Relaxed structures from a DFT study of these cases:
- a 2-atom Re cluster on monolayer MoSe2
- a single Re adatom on monolayer MoSe2
- a 3-atom Re cluster on monolayer MoSe2
- a 4-atom Re cluster on monolayer MoSe2
- a 5-atom Re cluster on monolayer MoSe2
- a 6-atom Re cluster on monolayer MoSe2

They can include metastable forms and reference structures, such as a clean host or a free molecule. Learned potentials proposed many of the starting structures, and made any amorphous part.

A slab (Mo16Re3Se32, net moment 3 μB), relaxed in PBEsol:
51
Lattice="13.0708 0 0 6.5354 11.3196 0 0 0 21.5617" pbc="T T F"
Se 1.633 0.944 1.947
Se 8.166 0.946 1.945
Se 11.438 0.953 1.936
Se 3.268 3.773 1.95
Se 6.537 3.769 1.945
Se 9.803 3.772 1.943
Se 13.077 3.775 1.948
Se 8.179 6.599 1.935
Se 11.442 6.607 1.947
Se 14.704 6.602 1.941
Se 9.803 9.432 1.947
Se 13.07 9.433 1.949
Se 4.9 0.943 1.961
Se 4.907 6.604 1.977
Se 6.526 9.428 1.983
Se 16.341 9.437 1.977
Mo 9.806 0.033 3.609
Mo 13.059 0.032 3.609
Mo 1.638 2.827 3.614
Mo 4.903 2.837 3.619
Mo 8.169 2.83 3.612
Mo 11.437 2.833 3.608
Mo 6.567 5.646 3.608
Mo 9.807 5.657 3.607
Mo 13.075 5.662 3.61
Mo 16.32 5.652 3.616
Mo 8.191 8.463 3.609
Mo 11.436 8.494 3.614
Mo 14.688 8.478 3.615
Mo 17.958 8.482 3.635
Mo 9.795 11.315 3.619
Mo 13.077 11.317 3.619
Se 1.631 0.948 5.283
Se 4.901 0.943 5.276
Se 8.17 0.95 5.283
Se 11.434 0.963 5.289
Se 3.264 3.77 5.283
Se 6.542 3.771 5.283
Se 9.808 3.776 5.274
Se 13.069 3.776 5.273
Se 4.908 6.536 5.311
Se 8.185 6.59 5.288
Se 11.439 6.6 5.273
Se 14.695 6.598 5.292
Se 6.562 9.448 5.281
Se 9.806 9.428 5.282
Se 13.065 9.432 5.284
Se 16.28 9.472 5.312
Re 4.888 7.137 7.641
Re 16.777 9.134 7.64
Re 5.988 9.135 7.66

A slab (Mo16Re3Se32, net moment 3 μB), relaxed in rev-vdW-DF2:
51
Lattice="13.2148 0 0 6.6074 11.4444 0 0 0 21.7994" pbc="T T F"
Se 1.652 0.955 1.978
Se 4.954 0.953 1.992
Se 8.256 0.957 1.976
Se 11.564 0.964 1.966
Se 3.304 3.815 1.98
Se 6.609 3.81 1.975
Se 9.911 3.814 1.973
Se 13.221 3.817 1.978
Se 4.961 6.676 2.01
Se 8.27 6.671 1.965
Se 11.568 6.68 1.977
Se 14.865 6.675 1.971
Se 6.599 9.531 2.015
Se 9.912 9.536 1.977
Se 13.214 9.538 1.98
Se 16.52 9.542 2.01
Mo 9.914 0.036 3.648
Mo 13.204 0.034 3.649
Mo 11.563 2.866 3.647
Mo 6.641 5.706 3.647
Mo 9.916 5.719 3.646
Mo 13.218 5.724 3.649
Mo 8.284 8.556 3.648
Mo 1.656 2.858 3.654
Mo 4.957 2.868 3.659
Mo 8.259 2.861 3.652
Mo 16.498 5.714 3.656
Mo 11.562 8.588 3.654
Mo 14.848 8.571 3.656
Mo 18.154 8.575 3.676
Mo 9.903 11.44 3.659
Mo 13.221 11.442 3.659
Se 1.65 0.959 5.332
Se 4.955 0.954 5.326
Se 8.259 0.962 5.333
Se 11.56 0.976 5.336
Se 3.299 3.81 5.333
Se 6.615 3.811 5.332
Se 9.916 3.818 5.323
Se 13.213 3.818 5.322
Se 8.278 6.662 5.335
Se 11.565 6.673 5.322
Se 14.855 6.67 5.34
Se 9.915 9.532 5.332
Se 13.208 9.536 5.334
Se 6.634 9.552 5.327
Se 4.961 6.608 5.361
Se 16.459 9.576 5.363
Re 4.936 7.22 7.72
Re 6.046 9.227 7.746
Re 16.966 9.231 7.719

A slab (Mo16Re3Se32, net moment 1 μB), relaxed in PBEsol:
51
Lattice="13.0708 0 0 6.5354 11.3196 0 0 0 21.5617" pbc="T T F"
Se 8.204 0.981 1.889
Se 11.457 0.958 1.906
Se 13.057 3.781 1.927
Se 4.92 6.597 1.927
Se 14.702 6.579 1.906
Se 6.55 9.42 1.927
Se 13.055 9.384 1.89
Se 16.361 9.419 1.898
Se 1.648 0.944 1.973
Se 4.887 0.952 2.025
Se 3.274 3.761 1.973
Se 6.492 3.755 2.012
Se 9.767 3.792 1.961
Se 8.151 6.613 1.982
Se 11.403 6.626 1.961
Se 9.798 9.479 2.012
Mo 13.178 11.258 3.534
Mo 8.156 2.804 3.635
Mo 11.422 2.834 3.588
Mo 14.689 2.839 3.607
Mo 3.286 5.688 3.586
Mo 6.495 5.67 3.634
Mo 9.786 5.67 3.633
Mo 13.06 5.67 3.588
Mo 4.91 8.485 3.593
Mo 8.141 8.519 3.634
Mo 11.453 8.514 3.636
Mo 14.714 8.475 3.552
Mo 6.52 11.289 3.585
Mo 16.356 11.318 3.551
Mo 3.238 0.029 3.68
Mo 4.862 2.841 3.68
Se 11.42 0.935 5.237
Se 13.029 3.797 5.25
Se 14.703 6.621 5.238
Se 16.338 9.434 5.222
Se 8.231 0.903 5.254
Se 1.517 0.991 5.339
Se 9.804 3.765 5.277
Se 3.168 3.85 5.34
Se 4.878 6.621 5.29
Se 8.146 6.617 5.288
Se 11.445 6.606 5.278
Se 6.508 9.444 5.29
Se 13.137 9.401 5.254
Se 5.233 0.752 5.399
Se 6.529 3.778 5.388
Se 9.794 9.436 5.388
Re 3.341 0.287 6.726
Re 4.69 2.623 6.725
Re 4.026 1.449 8.544

A slab (Mo16Re3Se32, net moment 1 μB), relaxed in rev-vdW-DF2:
51
Lattice="13.2148 0 0 6.6074 11.4444 0 0 0 21.7994" pbc="T T F"
Se 8.294 0.989 1.92
Se 11.582 0.968 1.937
Se 14.864 6.653 1.937
Se 13.201 9.488 1.921
Se 16.54 9.524 1.929
Se 1.664 0.956 2.003
Se 3.307 3.804 2.003
Se 6.566 3.797 2.043
Se 9.875 3.833 1.992
Se 13.2 3.823 1.957
Se 4.973 6.671 1.956
Se 8.242 6.686 2.011
Se 11.529 6.699 1.992
Se 6.62 9.524 1.956
Se 9.907 9.581 2.043
Se 4.943 0.961 2.056
Mo 9.93 -0.001 3.593
Mo 11.549 2.865 3.629
Mo 14.851 2.87 3.646
Mo 13.204 5.733 3.629
Mo 3.323 5.752 3.625
Mo 4.964 8.578 3.633
Mo 14.877 8.568 3.593
Mo 6.591 11.413 3.624
Mo 13.325 11.381 3.574
Mo 3.273 0.03 3.718
Mo 8.247 2.834 3.675
Mo 4.914 2.873 3.718
Mo 6.567 5.733 3.672
Mo 9.894 5.732 3.672
Mo 8.23 8.613 3.672
Mo 11.58 8.607 3.676
Se 8.323 0.913 5.304
Se 11.548 0.946 5.287
Se 9.911 3.807 5.327
Se 13.174 3.838 5.299
Se 4.933 6.695 5.338
Se 8.235 6.69 5.337
Se 11.569 6.679 5.327
Se 14.866 6.692 5.287
Se 6.58 9.547 5.338
Se 13.282 9.502 5.304
Se 16.519 9.537 5.271
Se 1.536 1.002 5.39
Se 6.6 3.82 5.437
Se 3.204 3.89 5.39
Se 9.902 9.541 5.437
Se 5.285 0.764 5.451
Re 3.377 0.298 6.792
Re 4.735 2.65 6.791
Re 4.062 1.47 8.617

A slab (Mo16Re4Se32, net moment 2 μB), relaxed in r2SCAN+rVV10:
52
Lattice="13.2152 0 0 6.6076 11.4447 0 0 0 21.8" pbc="T T F"
Se 8.214 0.989 1.936
Se 16.527 9.482 1.941
Se 1.658 0.964 1.997
Se 4.941 0.967 1.973
Se 11.57 0.962 2.004
Se 3.314 3.823 1.987
Se 6.63 3.835 2.018
Se 9.938 3.821 2.05
Se 13.202 3.812 2.015
Se 4.982 6.685 2.02
Se 8.276 6.683 2.033
Se 11.552 6.677 1.996
Se 14.863 6.654 1.976
Se 6.622 9.544 2.031
Se 9.904 9.523 1.987
Se 13.198 9.529 1.969
Mo 6.596 0.003 3.615
Mo 4.96 2.864 3.646
Mo 14.868 2.87 3.646
Mo 3.306 5.728 3.649
Mo 13.196 5.747 3.646
Mo 14.861 8.569 3.615
Mo 9.918 11.413 3.635
Mo 16.419 11.39 3.561
Mo 0.032 0.002 3.654
Mo 8.271 2.838 3.672
Mo 11.58 2.866 3.686
Mo 6.622 5.732 3.686
Mo 9.947 5.74 3.681
Mo 8.287 8.602 3.68
Mo 11.556 8.585 3.653
Mo 18.162 8.601 3.674
Se 11.394 0.806 5.211
Se 4.962 0.943 5.286
Se 8.234 0.919 5.289
Se 3.325 3.828 5.299
Se 6.607 3.805 5.316
Se 4.949 6.682 5.322
Se 8.28 6.689 5.341
Se 11.582 6.696 5.337
Se 14.865 6.691 5.293
Se 9.931 9.548 5.334
Se 13.22 9.542 5.277
Se 16.472 9.527 5.285
Se 1.72 0.991 5.364
Se 9.895 3.821 5.444
Se 13.296 3.87 5.388
Se 6.614 9.55 5.414
Re 11.637 2.567 6.746
Re 13.128 0.322 6.811
Re 11.039 1.16 8.479
Re 13.183 1.557 8.756

A slab (Mo16Re4Se32), relaxed in r2SCAN+rVV10:
52
Lattice="13.2152 0 0 6.6076 11.4447 0 0 0 21.8" pbc="T T F"
Se 1.683 0.955 1.961
Se 4.972 0.96 1.965
Se 8.243 0.96 1.965
Se 11.531 0.955 1.959
Se 3.313 3.834 1.99
Se 6.607 3.836 2.006
Se 9.901 3.835 1.989
Se 13.215 3.819 2.021
Se 4.957 6.689 2.024
Se 8.258 6.69 2.024
Se 11.572 6.657 2.024
Se 14.858 6.657 2.024
Se 9.916 9.498 1.981
Se 13.215 9.517 1.991
Se 16.515 9.499 1.982
Se 6.608 9.554 2.054
Mo 13.214 0.08 3.625
Mo 1.682 2.857 3.637
Mo 4.954 2.86 3.648
Mo 8.261 2.86 3.648
Mo 11.533 2.857 3.634
Mo 9.957 11.407 3.609
Mo 13.215 11.438 3.631
Mo 16.474 11.408 3.61
Mo 3.309 5.724 3.675
Mo 6.607 5.735 3.681
Mo 9.906 5.724 3.675
Mo 13.215 5.717 3.696
Mo 8.291 8.591 3.681
Mo 11.568 8.576 3.661
Mo 14.863 8.577 3.661
Mo 18.14 8.591 3.682
Se 1.746 0.959 5.244
Se 11.471 0.959 5.241
Se 4.962 0.941 5.296
Se 8.253 0.942 5.296
Se 3.31 3.803 5.32
Se 6.607 3.805 5.312
Se 9.905 3.803 5.319
Se 4.953 6.682 5.342
Se 8.262 6.682 5.342
Se 11.558 6.681 5.336
Se 14.872 6.681 5.336
Se 9.937 9.546 5.328
Se 13.215 9.543 5.312
Se 16.494 9.546 5.328
Se 13.215 3.768 5.399
Se 6.607 9.599 5.373
Re 1.557 0.963 7.68
Re 11.643 0.964 7.688
Re 13.209 2.62 7.69
Re 6.599 10.742 7.664

A slab (Mo16Re4Se32), relaxed in r2SCAN+rVV10:
52
Lattice="13.2152 0 0 6.6076 11.4447 0 0 0 21.8" pbc="T T F"
Se 9.911 9.537 1.932
Se 1.61 0.986 1.977
Se 4.997 0.986 1.976
Se 8.267 0.958 2.024
Se 11.556 0.958 2.024
Se 3.304 3.829 1.997
Se 6.611 3.812 2.009
Se 9.912 3.806 2.024
Se 13.212 3.813 2.01
Se 8.253 6.624 1.977
Se 11.57 6.623 1.977
Se 4.944 6.669 1.997
Se 14.879 6.669 1.996
Se 16.519 9.541 2.009
Se 6.559 9.558 1.976
Se 13.264 9.557 1.976
Mo 3.304 0.092 3.556
Mo 8.179 8.537 3.556
Mo 11.643 8.537 3.556
Mo 1.671 2.879 3.656
Mo 4.937 2.878 3.656
Mo 8.255 2.863 3.681
Mo 11.568 2.864 3.681
Mo 3.304 5.722 3.674
Mo 6.583 5.729 3.656
Mo 9.911 5.728 3.677
Mo 13.24 5.73 3.656
Mo 4.95 8.559 3.656
Mo 14.873 8.559 3.656
Mo 6.613 11.442 3.677
Mo 13.209 11.441 3.677
Mo 16.519 11.44 3.681
Se 9.911 9.537 4.969
Se 8.262 0.955 5.333
Se 11.559 0.956 5.334
Se 3.304 3.819 5.333
Se 6.588 3.826 5.32
Se 9.911 3.811 5.334
Se 13.235 3.826 5.32
Se 4.953 6.675 5.333
Se 14.87 6.674 5.333
Se 16.519 9.515 5.32
Se 1.636 0.976 5.396
Se 4.971 0.976 5.394
Se 8.248 6.652 5.395
Se 11.575 6.651 5.396
Se 6.581 9.54 5.395
Se 13.242 9.54 5.394
Re 8.533 8.741 6.711
Re 11.29 8.741 6.71
Re 9.911 11.129 6.71
Re 9.91 9.537 8.469

A slab (Mo16Re4Se32, net moment 2 μB), relaxed in r2SCAN+rVV10:
52
Lattice="13.2152 0 0 6.6076 11.4447 0 0 0 21.8" pbc="T T F"
Se 4.962 0.815 1.803
Se 3.187 3.89 1.803
Se 1.616 0.933 1.9
Se 11.531 0.927 1.932
Se 6.591 3.805 1.921
Se 13.157 3.798 1.918
Se 11.501 6.64 1.938
Se 14.814 6.682 1.932
Se 6.568 9.523 1.931
Se 9.868 9.495 1.916
Se 13.194 9.488 1.933
Se 8.25 0.939 1.971
Se 9.827 3.776 1.997
Se 8.184 6.621 1.996
Se 4.938 6.675 1.97
Se 16.497 9.525 1.968
Mo 4.817 2.781 3.321
Mo 14.854 2.852 3.536
Mo 9.897 11.436 3.535
Mo 11.546 2.808 3.591
Mo 9.875 5.7 3.629
Mo 13.172 5.702 3.587
Mo 16.473 5.737 3.58
Mo 8.204 8.596 3.59
Mo 11.524 8.556 3.587
Mo 14.833 8.563 3.612
Mo 18.167 8.585 3.621
Mo 13.205 11.399 3.581
Mo 16.519 11.439 3.621
Mo 19.798 11.43 3.591
Mo 8.141 2.799 3.654
Mo 6.493 5.65 3.653
Se 1.658 0.956 5.206
Se 4.977 0.99 5.188
Se 3.349 3.817 5.189
Se 13.219 3.781 5.226
Se 8.224 6.679 5.25
Se 9.883 9.556 5.225
Se 11.564 0.935 5.277
Se 9.898 3.783 5.253
Se 11.543 6.664 5.261
Se 14.815 6.652 5.253
Se 6.592 9.546 5.276
Se 13.168 9.504 5.252
Se 16.495 9.523 5.271
Se 8.226 0.898 5.354
Se 4.892 6.674 5.355
Re 5.996 3.461 5.451
Re 8.006 3.037 6.689
Re 6.639 5.414 6.679
Re 6.157 3.542 8.083
Se 8.248 4.779 8.583

A slab (Mo16Re4Se32), relaxed in PBEsol:
52
Lattice="13.0708 0 0 6.5354 11.3196 0 0 0 21.5617" pbc="T T F"
Se 1.649 0.948 1.949
Se 11.422 0.948 1.949
Se 4.917 0.954 1.918
Se 8.154 0.954 1.918
Se 3.277 3.791 1.948
Se 9.794 3.791 1.948
Se 9.804 9.395 1.928
Se 13.071 9.419 1.94
Se 16.337 9.395 1.928
Se 6.535 3.792 1.963
Se 13.071 3.776 1.971
Se 4.904 6.614 1.973
Se 8.167 6.614 1.973
Se 11.439 6.587 1.962
Se 14.702 6.587 1.962
Se 6.535 9.448 2
Mo 6.535 0 3.591
Mo 13.071 0.043 3.624
Mo 1.658 2.841 3.615
Mo 4.898 2.829 3.611
Mo 8.172 2.829 3.611
Mo 11.413 2.841 3.615
Mo 3.273 5.662 3.633
Mo 6.535 5.674 3.638
Mo 9.797 5.662 3.633
Mo 13.071 5.66 3.63
Mo 8.191 8.498 3.635
Mo 11.439 8.482 3.611
Mo 14.703 8.482 3.611
Mo 17.951 8.498 3.635
Mo 9.85 11.28 3.566
Mo 16.291 11.281 3.566
Se 1.726 0.941 5.215
Se 11.344 0.941 5.214
Se 4.905 0.929 5.261
Se 8.166 0.93 5.261
Se 3.28 3.772 5.292
Se 6.535 3.766 5.278
Se 9.791 3.772 5.291
Se 4.899 6.612 5.303
Se 8.172 6.612 5.303
Se 11.439 6.608 5.291
Se 14.703 6.608 5.291
Se 9.828 9.438 5.287
Se 13.071 9.436 5.265
Se 16.314 9.438 5.287
Se 13.071 3.725 5.36
Se 6.535 9.473 5.365
Re 1.54 0.928 7.628
Re 11.529 0.929 7.628
Re 13.071 2.605 7.605
Re 6.533 10.569 7.617

A slab (Mo16Re4Se32), relaxed in rev-vdW-DF2:
52
Lattice="13.2148 0 0 6.6074 11.4444 0 0 0 21.7994" pbc="T T F"
Se 4.971 0.964 1.95
Se 8.244 0.964 1.949
Se 1.668 0.958 1.98
Se 11.547 0.958 1.98
Se 3.312 3.831 1.98
Se 6.607 3.833 1.994
Se 9.903 3.832 1.98
Se 13.215 3.816 2.003
Se 4.958 6.687 2.003
Se 8.257 6.687 2.003
Se 11.564 6.661 1.99
Se 14.866 6.661 1.99
Se 9.913 9.502 1.959
Se 13.215 9.524 1.969
Se 16.517 9.502 1.959
Se 6.607 9.552 2.031
Mo 6.607 0 3.631
Mo 11.566 8.575 3.649
Mo 14.864 8.575 3.649
Mo 9.96 11.405 3.608
Mo 16.47 11.406 3.608
Mo 13.214 0.043 3.664
Mo 1.676 2.872 3.657
Mo 4.953 2.86 3.652
Mo 8.262 2.86 3.652
Mo 11.539 2.872 3.656
Mo 3.309 5.726 3.672
Mo 6.607 5.737 3.678
Mo 9.905 5.726 3.672
Mo 13.215 5.725 3.664
Mo 8.283 8.59 3.673
Mo 18.147 8.589 3.673
Se 4.963 0.94 5.312
Se 8.252 0.941 5.312
Se 1.743 0.952 5.263
Se 11.472 0.952 5.262
Se 3.317 3.816 5.341
Se 6.607 3.808 5.328
Se 9.897 3.816 5.341
Se 11.566 6.68 5.339
Se 14.864 6.68 5.34
Se 9.938 9.538 5.335
Se 13.215 9.539 5.314
Se 16.492 9.538 5.335
Se 13.215 3.77 5.412
Se 4.953 6.685 5.353
Se 8.262 6.685 5.353
Se 6.607 9.575 5.414
Re 1.547 0.938 7.713
Re 11.664 0.94 7.713
Re 13.214 2.622 7.695
Re 6.604 10.695 7.705

A slab (Mo16Re4Se32), relaxed in PBEsol:
52
Lattice="13.0708 0 0 6.5354 11.3196 0 0 0 21.5617" pbc="T T F"
Se 1.585 0.972 1.929
Se 4.951 0.972 1.929
Se 3.268 3.784 1.949
Se 8.169 6.546 1.929
Se 11.437 6.546 1.929
Se 4.892 6.598 1.949
Se 14.714 6.598 1.949
Se 9.803 9.433 1.932
Se 6.486 9.461 1.929
Se 13.12 9.461 1.929
Se 8.172 0.945 1.977
Se 11.434 0.945 1.977
Se 6.541 3.77 1.955
Se 9.803 3.77 1.977
Se 13.065 3.77 1.955
Se 16.338 9.44 1.955
Mo 3.268 0.121 3.528
Mo 8.064 8.429 3.528
Mo 11.542 8.429 3.528
Mo 4.896 2.842 3.614
Mo 8.162 2.834 3.637
Mo 11.444 2.834 3.637
Mo 14.71 2.842 3.614
Mo 3.268 5.66 3.628
Mo 6.521 5.659 3.614
Mo 9.803 5.671 3.644
Mo 13.085 5.658 3.614
Mo 14.713 8.478 3.614
Mo 17.964 8.478 3.614
Mo 6.545 11.314 3.644
Mo 13.061 11.314 3.644
Mo 16.338 11.312 3.637
Se 9.803 9.433 4.934
Se 8.178 0.949 5.297
Se 11.428 0.949 5.297
Se 3.268 3.775 5.29
Se 6.518 3.783 5.288
Se 9.803 3.763 5.297
Se 13.088 3.783 5.288
Se 4.899 6.602 5.29
Se 14.707 6.602 5.29
Se 16.338 9.413 5.288
Se 1.604 0.986 5.361
Se 4.931 0.986 5.361
Se 8.147 6.556 5.361
Se 11.459 6.556 5.361
Se 6.484 9.437 5.361
Se 13.123 9.437 5.361
Re 8.4 8.623 6.651
Re 11.206 8.623 6.651
Re 9.803 11.053 6.651
Re 9.803 9.433 8.353

A slab (Mo16Re4Se32), relaxed in rev-vdW-DF2:
52
Lattice="13.2148 0 0 6.6074 11.4444 0 0 0 21.7994" pbc="T T F"
Se 1.604 0.983 1.959
Se 5.003 0.983 1.959
Se 8.263 0.956 2.009
Se 11.559 0.956 2.009
Se 3.304 3.825 1.981
Se 6.614 3.811 1.986
Se 9.911 3.811 2.009
Se 13.209 3.811 1.986
Se 8.258 6.62 1.959
Se 11.565 6.62 1.959
Se 4.947 6.671 1.981
Se 14.875 6.671 1.981
Se 9.911 9.537 1.953
Se 16.518 9.544 1.986
Se 6.558 9.563 1.959
Se 13.264 9.563 1.959
Mo 3.304 0.121 3.565
Mo 8.154 8.523 3.565
Mo 11.668 8.523 3.565
Mo 4.951 2.874 3.654
Mo 8.253 2.865 3.678
Mo 11.569 2.865 3.678
Mo 14.872 2.874 3.654
Mo 3.304 5.722 3.667
Mo 6.594 5.72 3.654
Mo 9.911 5.734 3.684
Mo 13.229 5.72 3.654
Mo 14.876 8.572 3.654
Mo 18.162 8.572 3.654
Mo 6.618 11.438 3.684
Mo 13.204 11.438 3.684
Mo 16.518 11.437 3.678
Se 9.911 9.537 4.98
Se 8.266 0.958 5.347
Se 11.556 0.958 5.347
Se 3.304 3.818 5.338
Se 6.591 3.824 5.338
Se 9.911 3.806 5.347
Se 13.231 3.824 5.339
Se 4.953 6.674 5.338
Se 14.87 6.674 5.338
Se 16.518 9.518 5.338
Se 1.624 0.993 5.412
Se 4.983 0.993 5.412
Se 8.239 6.632 5.412
Se 11.583 6.632 5.412
Se 6.559 9.541 5.412
Se 13.263 9.541 5.412
Re 8.5 8.722 6.718
Re 11.323 8.722 6.718
Re 9.911 11.167 6.718
Re 9.911 9.537 8.424

A slab (Mo16Re5Se32, net moment 1 μB), relaxed in r2SCAN+rVV10:
53
Lattice="13.2152 0 0 6.6076 11.4447 0 0 0 21.8" pbc="T T F"
Se 1.656 0.948 2.016
Se 4.947 0.943 1.994
Se 11.574 0.946 1.991
Se 8.258 0.955 1.984
Se 3.322 3.804 1.987
Se 6.615 3.823 1.994
Se 9.903 3.821 1.993
Se 13.195 3.804 1.986
Se 4.974 6.681 2.013
Se 8.259 6.68 2.022
Se 11.547 6.683 2.015
Se 14.869 6.675 1.994
Se 6.621 9.538 2.023
Se 9.9 9.541 2.023
Se 16.542 9.548 1.97
Se 13.195 9.55 1.971
Mo 9.912 -0.001 3.639
Mo 4.979 2.844 3.643
Mo 11.538 2.845 3.644
Mo 8.258 2.855 3.647
Mo 14.865 2.882 3.641
Mo 3.335 5.696 3.636
Mo 13.187 5.695 3.636
Mo 14.866 8.646 3.607
Mo 13.213 11.442 3.644
Mo 3.311 0 3.677
Mo 13.21 0.002 3.673
Mo 6.616 5.712 3.668
Mo 9.901 5.712 3.667
Mo 8.26 8.578 3.691
Mo 11.571 8.602 3.665
Mo 18.162 8.598 3.664
Se 14.868 6.708 5.179
Se 11.546 0.949 5.315
Se 1.651 0.976 5.315
Se 4.973 0.951 5.32
Se 8.26 0.951 5.302
Se 3.33 3.786 5.342
Se 6.62 3.794 5.318
Se 9.897 3.797 5.317
Se 13.187 3.789 5.342
Se 8.26 6.662 5.339
Se 6.598 9.543 5.334
Se 9.919 9.541 5.339
Se 13.232 9.549 5.314
Se 16.502 9.552 5.309
Se 4.948 6.685 5.37
Se 11.57 6.686 5.365
Re 14.868 6.37 7.557
Re 3.099 4.431 7.688
Re 13.418 4.431 7.685
Re 4.042 6.436 7.742
Re 12.478 6.438 7.737

A slab (Mo16Re5Se32, net moment 1 μB), relaxed in r2SCAN+rVV10:
53
Lattice="13.2152 0 0 6.6076 11.4447 0 0 0 21.8" pbc="T T F"
Se 8.269 0.95 1.994
Se 1.651 0.95 1.98
Se 4.959 0.952 1.988
Se 11.558 0.958 1.982
Se 3.306 3.818 1.98
Se 6.603 3.817 1.98
Se 9.913 3.818 1.985
Se 13.209 3.817 1.987
Se 4.953 6.713 2.04
Se 8.266 6.672 2.003
Se 11.562 6.673 1.985
Se 14.861 6.679 1.982
Se 6.574 9.521 2.04
Se 9.909 9.542 1.98
Se 13.226 9.532 1.994
Se 16.528 9.532 2.033
Mo 3.303 -0.001 3.643
Mo 13.201 0.033 3.646
Mo 1.651 2.861 3.635
Mo 4.956 2.861 3.643
Mo 8.259 2.866 3.64
Mo 11.558 2.859 3.648
Mo 6.619 5.717 3.648
Mo 13.214 5.725 3.648
Mo 16.483 5.718 3.647
Mo 8.271 8.575 3.647
Mo 11.56 8.582 3.639
Mo 13.219 11.443 3.647
Mo 9.935 0.024 3.656
Mo 9.928 5.711 3.651
Mo 14.859 8.548 3.656
Mo 18.15 8.594 3.711
Se 1.657 0.973 5.296
Se 4.956 0.953 5.301
Se 8.258 0.97 5.301
Se 11.569 0.97 5.329
Se 3.291 3.801 5.296
Se 6.614 3.798 5.301
Se 9.911 3.811 5.309
Se 13.214 3.815 5.296
Se 8.243 6.685 5.335
Se 11.567 6.678 5.306
Se 14.856 6.66 5.329
Se 9.929 9.539 5.3
Se 13.203 9.532 5.298
Se 4.942 6.499 5.418
Se 6.757 9.639 5.417
Se 16.446 9.581 5.37
Re 5.013 8.555 6.69
Re 7.238 7.264 7.623
Re 6.811 9.383 8.348
Re 5.191 6.594 8.364
Re 17.979 8.711 9.122

A slab (Mo16Re5Se32, net moment 1 μB), relaxed in r2SCAN+rVV10:
53
Lattice="13.2152 0 0 6.6076 11.4447 0 0 0 21.8" pbc="T T F"
Se 1.651 0.955 1.993
Se 4.975 0.963 2.016
Se 8.259 0.953 2.02
Se 11.543 0.962 2.014
Se 3.328 3.826 1.972
Se 6.616 3.814 2.019
Se 9.903 3.813 2.02
Se 13.191 3.825 1.973
Se 4.963 6.666 1.989
Se 8.259 6.681 2.016
Se 11.556 6.666 1.989
Se 14.867 6.677 1.983
Se 6.594 9.521 1.986
Se 9.925 9.521 1.986
Se 13.225 9.545 1.993
Se 16.509 9.546 1.993
Mo 14.867 2.924 3.61
Mo 3.304 5.723 3.642
Mo 13.215 5.723 3.642
Mo 11.589 8.566 3.64
Mo 14.867 8.577 3.648
Mo 18.146 8.567 3.64
Mo 9.942 11.417 3.632
Mo 19.791 11.418 3.632
Mo 4.948 2.878 3.67
Mo 8.259 2.855 3.686
Mo 11.571 2.876 3.669
Mo 6.602 5.723 3.67
Mo 9.917 5.724 3.67
Mo 8.26 8.608 3.651
Mo 13.225 11.434 3.67
Mo 16.51 11.434 3.67
Se 1.652 0.981 5.179
Se 8.259 0.943 5.34
Se 3.286 3.831 5.314
Se 6.605 3.822 5.336
Se 9.915 3.822 5.335
Se 13.233 3.83 5.313
Se 4.94 6.673 5.315
Se 8.26 6.693 5.315
Se 11.579 6.673 5.315
Se 14.867 6.673 5.304
Se 6.572 9.514 5.345
Se 9.948 9.515 5.345
Se 13.228 9.516 5.319
Se 16.506 9.516 5.319
Se 4.946 0.96 5.367
Se 11.573 0.959 5.369
Re 1.651 0.642 7.557
Re 4.039 0.712 7.745
Re 12.48 0.707 7.746
Re 6.814 10.145 7.687
Re 9.708 10.149 7.688

A slab (Mo16Re5Se32, net moment 1 μB), relaxed in r2SCAN+rVV10:
53
Lattice="13.2152 0 0 6.6076 11.4447 0 0 0 21.8" pbc="T T F"
Se 13.206 3.81 1.923
Se 1.659 0.907 1.975
Se 4.963 0.95 2.007
Se 8.235 0.939 2.001
Se 11.537 0.903 1.98
Se 3.37 3.844 1.96
Se 6.609 3.814 2.017
Se 9.855 3.817 1.98
Se 4.979 6.69 2.025
Se 8.26 6.678 2.03
Se 11.526 6.706 1.975
Se 14.926 6.718 1.96
Se 6.61 9.537 2.03
Se 9.908 9.535 2.008
Se 13.216 9.545 2.007
Se 16.519 9.539 2.017
Mo 1.749 2.837 3.546
Mo 13.243 5.818 3.546
Mo 11.467 2.805 3.581
Mo 3.316 -0.001 3.659
Mo 9.87 0.01 3.665
Mo 13.207 0.029 3.672
Mo 4.956 2.848 3.666
Mo 8.248 2.82 3.665
Mo 3.307 5.724 3.664
Mo 6.614 5.715 3.684
Mo 9.932 5.701 3.672
Mo 8.273 8.591 3.682
Mo 11.569 8.594 3.659
Mo 14.856 8.59 3.666
Mo 18.168 8.593 3.684
Mo 13.209 11.441 3.68
Se 13.204 3.809 4.93
Se 4.947 0.95 5.334
Se 6.607 3.792 5.327
Se 4.963 6.68 5.329
Se 8.274 6.672 5.327
Se 9.927 9.546 5.333
Se 13.208 9.531 5.334
Se 16.499 9.548 5.327
Se 6.611 9.551 5.327
Se 8.242 0.944 5.35
Se 11.54 0.933 5.41
Se 1.654 0.984 5.382
Se 3.317 3.827 5.371
Se 9.882 3.806 5.41
Se 11.59 6.663 5.382
Se 14.884 6.681 5.371
Re 11.878 3.043 6.779
Re 14.519 3.017 6.806
Re 13.176 5.343 6.806
Re 13.421 2.625 8.77
Re 12.287 4.588 8.77
